Σ19(116) grain boundary in W with Cl in hole 1 and Cl in hole 2 and its tight atom taken out by r²SCAN (VASP, on a learned potential's structure, coarse mesh) -> per-defect segregation energy -3.43 eV, boundary energy γ -0.68 J m-2
a Σ11(113) grain boundary in Rh with P in hole 3 by PET-MAD (a learned potential) -> per-defect segregation energy -1.09 eV, boundary energy γ -1.03 J m-2, grain boundary excess volume 0.985 Å
W Σ3(112) with P_i at GB site 1 by PET-MAD (a learned potential) -> per-defect segregation energy -1.15 eV, grain boundary excess volume 0.991 Å
Σ11(332) grain boundary in copper with sulfur replacing the host atom at the small-volume site by PET-MAD (a learned potential) -> per-defect segregation energy -0.0457 eV, boundary energy γ 0.744 J m-2, grain boundary excess volume 0.824 Å
(11-23) ruthenium grain boundary containing an interstitial chlorine impurity in cavity 1 by PET-MAD (a learned potential) -> per-defect segregation energy -0.994 eV, boundary energy γ 1.05 J m-2, grain boundary excess volume 0.756 Å
Σ3(111) Ir grain boundary co-doped with H (interstitial site 1) and O (spacious substitutional site) by PET-MAD (a learned potential) -> per-defect segregation energy -1.01 eV, boundary energy γ -4.96 J m-2, grain boundary excess volume 2.71 Å
S-doped Ru (10-13) GB (model 2, interstitial site 1) by PET-MAD (a learned potential) -> per-defect segregation energy 0.182 eV, boundary energy γ 1.05 J m-2, grain boundary excess volume 0.652 Å
(20-23) ruthenium grain boundary containing an interstitial carbon impurity in cavity 1 by r²SCAN (our DFT code, relaxing) -> per-defect segregation energy -1.33 eV, grain boundary excess volume 0.352 Å, area-specific resistance 0.6656 fΩ m²
Σ = 9 (114) CSL boundary in molybdenum with the atom at the expanded site replaced by sulfur by PET-MAD (a learned potential) -> per-defect segregation energy -1.37 eV, boundary energy γ 0.803 J m-2, grain boundary excess volume 1.26 Å
Ru (10-13) GB with interstitial O (site 1, 3× supercell) by PET-MAD (a learned potential) -> per-defect segregation energy -0.736 eV, grain boundary excess volume 0.181 Å
Σ9(221) boundary in rhodium with chlorine substituting for the host atoms at the large-volume site and the small-volume site by PET-MAD (a learned potential, grain ang: 15, relaxed ang: 10) -> per-defect segregation energy -1.60 eV, boundary energy γ -1.22 J m-2, grain boundary excess volume 1.65 Å
2× Cu Σ5(210) grain-boundary supercell with Si inserted interstitially at site 1 by PET-MAD (a learned potential) -> per-defect segregation energy -0.333 eV, boundary energy γ 0.785 J m-2, grain boundary excess volume 0.717 Å
Σ = 3 (112) boundary in molybdenum with oxygen occupying interstice 2 (3-fold cell) by r2SCAN meta-GGA -> per-defect segregation energy -1.67 eV, boundary energy γ -0.0551 J m-2, grain boundary excess volume 0.235 Å, area-specific resistance 0.8163 fΩ m²
Ir Σ11(332) GB + O (interstitial, site 1) by PET-MAD (a learned potential) -> per-defect segregation energy -1.99 eV, boundary energy γ 0.33 J m-2, grain boundary excess volume 0.479 Å
Σ9(221) CSL boundary in Co with N inserted interstitially at site 1 by r²SCAN (VASP) -> per-defect segregation energy -0.682 eV
Σ3 twist (110) grain boundary in W with F in hole 1 and S for its roomy atom by PET-MAD (a learned potential) -> per-defect segregation energy -2.53 eV, grain boundary excess volume 1.10 Å